## AlB3As4 (space group P-43m), (001) biaxial strain, ε = -4.5%
GGA-PBEsol results
remark: doubtful: the gap is so narrow that the bands may be inverted
mh* (harmonic average over directions): 0.225 mₑ

## Chevrel phase Mo6LuS8, (0001) biaxial strain, ε = +2.4%
GGA-PBEsol results
calculated bandgap: 0.0 eV
experimental value: unstrained Mo6LuS8 (PbMo6S8 type, R-3): band gap 0 eV (a metal, no gap)

## ordered CuS0.5Se0.5 (space group P3m1), uniaxially strained by -0.75% along [0001]
GGA-PBE results
V/N: 19 Å^3/atom

## Cd2Cs2Cl3I3 (space group P-4m2)
PET-OMAD-S (machine-learned potential) results
remark: without LO-TO splitting
highest-frequency Γ mode without LO–TO splitting: 242 cm⁻¹

## Be2MgP2 (space group P-3m1)
GGA-PBE results
calculated bandgap: 0.6 eV

## O3-CoLiO2, uniaxially strained by +1.5% along [0001]
GGA-PBEsol results
calculated smallest valence-to-conduction band gap at the same k-point: 1.005 eV

## ScTaB2 (space group Pmn21), -0.75% biaxial strain in the (010) plane
GGA-PBEsol results
a-axis lattice constant: 3.112 Å
unit-cell parameter b: 6.457 Å
c-axis lattice parameter: 4.668 Å
D_calc: 8.765 g/cm3
mean nearest-neighbour distance: 2.133 Å
distance from tantalum to the closest atom in its first coordination shell: 2.379 Å

## TaMnP (space group P4/nmm)
GGA-PBE results
V/N: 13 Å^3/atom

## TaBiCa2O6 (space group I4/m), P = 8 GPa
optB88-vdW results
mh* (harmonic average over directions): 0.514 mₑ

## ReSb4 (space group P-1)
PET-OMat-S (machine-learned potential) results
V/N: 27 Å^3/atom

## ReWO6 (space group P4/mmm), uniaxial [001] strain of +3%, laterally clamped
PET-OMAD-S (machine-learned potential) results
E(ε) − E(0): 21.34 meV atom⁻¹
uniaxial stress (tension positive): 16.11 GPa

## wurtzite InAs (space group P6_3mc), uniaxially strained by -2% along [1-100]
GFN1-xTB (tight binding) results
E(ε) − E(0): 1.517 meV atom⁻¹
uniaxial stress (tension positive): -0.861 GPa